DFT results

Formula, Case, Functional, Remark, Result
an isolated pair of neutral O and In atoms, "lowest electronic state found, classical scattering by the repulsive part of the potential, by centre-of-mass energy", scalar-relativistic PBE0, not checked against measurements, cross section for momentum transfer at an energy of 100 eV 2.98 Å²; cross section for momentum transfer at an energy of 300 eV 1.75 Å²; cross section for momentum transfer at an energy of 1000 eV 0.873 Å²; cross section for momentum transfer at an energy of 3000 eV 0.398 Å²
vanadium–xenon neutral-atom pair in isolation, "vs. E_cm, classical scattering on the repulsive part of V(r), lowest state found", scalar-relativistic MP2, not checked against measurements, cross section for momentum transfer at an energy of 100 eV 4.82 Å²; cross section for momentum transfer at an energy of 300 eV 2.93 Å²; cross section for momentum transfer at an energy of 1000 eV 1.50 Å²; cross section for momentum transfer at an energy of 3000 eV 0.774 Å²
an isolated pair of neutral Mo and Ba atoms, "lowest electronic state found, classical scattering by the repulsive part of the potential, by centre-of-mass energy", scalar-relativistic LDA, not checked against measurements, cross section for momentum transfer at an energy of 100 eV 5.41 Å²; cross section for momentum transfer at an energy of 300 eV 3.50 Å²; cross section for momentum transfer at an energy of 1000 eV 1.94 Å²; cross section for momentum transfer at an energy of 3000 eV 1.05 Å²
zinc–iridium neutral-atom pair in isolation, "vs. E_cm, classical scattering on the repulsive part of V(r), lowest state found", scalar-relativistic LDA, not checked against measurements, cross section for momentum transfer at an energy of 100 eV 4.38 Å²; cross section for momentum transfer at an energy of 300 eV 2.85 Å²; cross section for momentum transfer at an energy of 1000 eV 1.64 Å²; cross section for momentum transfer at an energy of 3000 eV 0.928 Å²
scandium–xenon neutral-atom pair in isolation, "vs. E_cm, classical scattering on the repulsive part of V(r), lowest state found", scalar-relativistic CCSD(T), not checked against measurements, cross section for momentum transfer at an energy of 100 eV 5.18 Å²; cross section for momentum transfer at an energy of 300 eV 3.03 Å²; cross section for momentum transfer at an energy of 1000 eV 1.50 Å²; cross section for momentum transfer at an energy of 3000 eV 0.751 Å²
sodium–strontium neutral-atom pair in isolation, "vs. E_cm, classical scattering on the repulsive part of V(r), lowest state found", scalar-relativistic Hartree-Fock, not checked against measurements, cross section for momentum transfer at an energy of 100 eV 3.55 Å²; cross section for momentum transfer at an energy of 300 eV 1.91 Å²; cross section for momentum transfer at an energy of 1000 eV 0.940 Å²; cross section for momentum transfer at an energy of 3000 eV 0.424 Å²
vanadium–gallium neutral-atom pair in isolation, "vs. E_cm, classical scattering on the repulsive part of V(r), lowest state found", scalar-relativistic CCSD(T), "not checked against measurements; less sure, as one determinant describes the pair poorly", cross section for momentum transfer at an energy of 100 eV 3.61 Å²; cross section for momentum transfer at an energy of 300 eV 2.15 Å²; cross section for momentum transfer at an energy of 1000 eV 1.09 Å²; cross section for momentum transfer at an energy of 3000 eV 0.564 Å²
ruthenium–barium neutral-atom pair in isolation, "vs. E_cm, classical scattering on the repulsive part of V(r), lowest state found", scalar-relativistic LDA, not checked against measurements, cross section for momentum transfer at an energy of 100 eV 5.07 Å²; cross section for momentum transfer at an energy of 300 eV 3.44 Å²; cross section for momentum transfer at an energy of 1000 eV 1.97 Å²; cross section for momentum transfer at an energy of 3000 eV 1.07 Å²
fluorine–lanthanum neutral-atom pair in isolation, "vs. E_cm, classical scattering on the repulsive part of V(r), lowest state found", scalar-relativistic MP2, not checked against measurements; the basis may hold a barely bound electron too tightly, cross section for momentum transfer at an energy of 3000 eV 0.465 Å²
oxygen–silver neutral-atom pair in isolation, "vs. E_cm, classical scattering on the repulsive part of V(r), lowest state found", scalar-relativistic r²SCAN, not checked against measurements, cross section for momentum transfer at an energy of 100 eV 2.76 Å²; cross section for momentum transfer at an energy of 300 eV 1.64 Å²; cross section for momentum transfer at an energy of 1000 eV 0.841 Å²; cross section for momentum transfer at an energy of 3000 eV 0.385 Å²
an isolated pair of neutral Be and Pt atoms, "lowest electronic state found, classical scattering by the repulsive part of the potential, by centre-of-mass energy", scalar-relativistic CCSD(T), not checked against measurements, cross section for momentum transfer at an energy of 100 eV 2.41 Å²; cross section for momentum transfer at an energy of 300 eV 1.37 Å²; cross section for momentum transfer at an energy of 1000 eV 0.644 Å²; cross section for momentum transfer at an energy of 3000 eV 0.286 Å²
an isolated pair of neutral Al and Tc atoms, "lowest electronic state found, classical scattering by the repulsive part of the potential, by centre-of-mass energy", scalar-relativistic Hartree-Fock, not checked against measurements, cross section for momentum transfer at an energy of 100 eV 3.75 Å²; cross section for momentum transfer at an energy of 300 eV 2.21 Å²; cross section for momentum transfer at an energy of 1000 eV 1.07 Å²; cross section for momentum transfer at an energy of 3000 eV 0.508 Å²
an isolated pair of neutral Ge and Au atoms, "lowest electronic state found, classical scattering by the repulsive part of the potential, by centre-of-mass energy", scalar-relativistic CCSD(T), not checked against measurements, cross section for momentum transfer at an energy of 100 eV 4.75 Å²; cross section for momentum transfer at an energy of 300 eV 3.13 Å²
an isolated pair of neutral N and Cs atoms, "lowest electronic state found, classical scattering by the repulsive part of the potential, by centre-of-mass energy", scalar-relativistic r²SCAN, not checked against measurements, cross section for momentum transfer at an energy of 100 eV 3.13 Å²; cross section for momentum transfer at an energy of 300 eV 1.84 Å²; cross section for momentum transfer at an energy of 1000 eV 0.875 Å²; cross section for momentum transfer at an energy of 3000 eV 0.391 Å²
silver–antimony neutral-atom pair in isolation, "vs. E_cm, classical scattering on the repulsive part of V(r), lowest state found", scalar-relativistic CCSD(T), not checked against measurements, cross section for momentum transfer at an energy of 100 eV 5.39 Å²; cross section for momentum transfer at an energy of 300 eV 3.55 Å²; cross section for momentum transfer at an energy of 1000 eV 1.99 Å²
scandium–rhodium neutral-atom pair in isolation, "vs. E_cm, classical scattering on the repulsive part of V(r), lowest state found", scalar-relativistic LDA, not checked against measurements, cross section for momentum transfer at an energy of 100 eV 3.59 Å²; cross section for momentum transfer at an energy of 300 eV 2.35 Å²; cross section for momentum transfer at an energy of 1000 eV 1.33 Å²; cross section for momentum transfer at an energy of 3000 eV 0.677 Å²